When the gas-phase transition structure for abstraction by H from IrH(PF₃)₄, forming Ir(PF₃)₄ and H₂ (doublet path) is calculated with ωB97X-D3(BJ), the Ir-H distance (breaking bond) is 1.66 Å, the Ir-H Mayer bond order (breaking bond) is 0.66, the H-H distance (forming bond) is 1.52 Å and the H-H Mayer bond order (forming bond) is 0.06.